Computed values

pristine W(110), full inhibitor layer of (dimethylamino)dimethyl(3,3,3-trifluoropropyl)silane (bound by SiMe2(C2H4CF3)(NMe2) → SiC6H13NF3* + CH3*), in-plane cell area 1.48 nm², areal density of 1.3 molecules/nm² by rev-vdW-DF2//r2SCAN+rVV10 (remark: r2SCAN+rVV10 missed its lab check on layers' densities and losses; this form may be reached only by further steps) → total reaction energy of the layer divided by its number of molecules -2.46 eV
pristine Cu(111), reaction [C6H6N]* + Ru(acac)2(CO)2 → acac* + [C6H6N]Ru(acac)(CO)2 (Ru(acac)2(CO)2 = bis(acetylacetonato)dicarbonylruthenium) at a full inhibitor layer of aniline (bound by aniline → C6H6N* + ½ H2; 5.4 per nm²), 1.48 nm² surface unit cell, gas-phase pressure of 10 Pa by transition-state theory on r2SCAN+rVV10 (remark: not checked against measurements; a surface atom is drawn up, over an unknown barrier; from a constrained structure, not a true saddle; with estimated vibrations) → Arrhenius activation energy referenced to the adsorbed state at 250 °C 3.23 eV, log10 of the pre-exponential factor for the reaction from the adsorbed state in s⁻¹ at 250 °C 12.8, log10(k/s⁻¹) from the adsorbed state at 250 °C -18.2, base-10 logarithm of the reactive sticking coefficient, 250 °C -33.0
amorphous SiO2 with 4.1 OH per nm², reaction Mo(CO)6 → Mo(CO)5* + CO at a full inhibitor layer of (dimethylamino)dimethyl(octyl)silane (bound by SiMe2(nOct)(NMe2) + H* → SiC10H23* + C2H7N; 2.8 per nm²), less one molecule per cell,, 1.45 nm² cell, gas at 10 Pa by transition-state theory on ωB97M-V//r2SCAN+rVV10 (remark: not checked against measurements; one patch of a glass that a learned potential made; the reference layer relaxed to a lower form; the slab has a lower form; with estimated vibrations) → Arrhenius activation energy referenced to the adsorbed state at 250 °C 1.47 eV, log10(k/s⁻¹) from the adsorbed state at 250 °C -2.3, log kb (base 10, backward reaction, s⁻¹) at 250 °C 4.8, EA (Arrhenius) for volatile product desorption at 250 °C 0.08 eV, base-10 logarithm of the product desorption rate constant in s⁻¹ at 250 °C 12.7, base-10 logarithm of the reactive sticking coefficient, 250 °C -14.2
bare TiN(100) slab, tricarbonyl(trimethylenemethane)ruthenium adsorbed on a full inhibitor layer of phenylphosphonic acid (bound by PhPO3H2 → PC6H6O3* + ½ H2; 4.5 per nm²), less one molecule per cell,, 1.78 nm² surface unit cell, gas-phase pressure of 10 Pa by transition-state theory on optB88-vdW//r2SCAN+rVV10 (remark: not checked against measurements; with estimated vibrations) → log10 θeq of the intact molecule at 250 °C, neglecting reactions -7.4